Computed values

LiSrBiMoO6 [P2_1]; derived from HSE06, and from the study of self-trapping (r2SCAN, with the carrier's self-interaction removed), with any spin-orbit correction; theoretical self-trapped electron level above the VBM (any SOC correction included in the gap) 1.90 eV
scheelite hafnium germanate; derived from HSE06, and from the study of self-trapping (r2SCAN, with the carrier's self-interaction removed), with any spin-orbit correction; theoretical self-trapped electron level above the VBM (any SOC correction included in the gap) 4.18 eV
Hf2V2O9 [Cmce]; derived from HSE06, and from the study of self-trapping (r2SCAN, with the carrier's self-interaction removed), with any spin-orbit correction; theoretical self-trapped electron level above the VBM (any SOC correction included in the gap) 2.49 eV
NaCaBiMoO6 [Pna2_1]; derived from HSE06, and from the study of self-trapping (r2SCAN, with the carrier's self-interaction removed), with any spin-orbit correction; theoretical self-trapped electron level above the VBM (any SOC correction included in the gap) 1.64 eV
KBaCeTaO6 [F-43m]; derived from HSE06, and from the study of self-trapping (r2SCAN, with the carrier's self-interaction removed), with any spin-orbit correction; theoretical self-trapped electron level above the VBM (any SOC correction included in the gap) 2.35 eV
BeV2O6 [C2]; derived from HSE06, and from the study of self-trapping (r2SCAN, with the carrier's self-interaction removed), with any spin-orbit correction; theoretical self-trapped electron level above the VBM (any SOC correction included in the gap) 3.19 eV
Sn2Nb2O7 [C2/m]; derived from HSE06, and from the study of self-trapping (r2SCAN, with the carrier's self-interaction removed), with any spin-orbit correction; theoretical self-trapped electron level above the VBM (any SOC correction included in the gap) 1.55 eV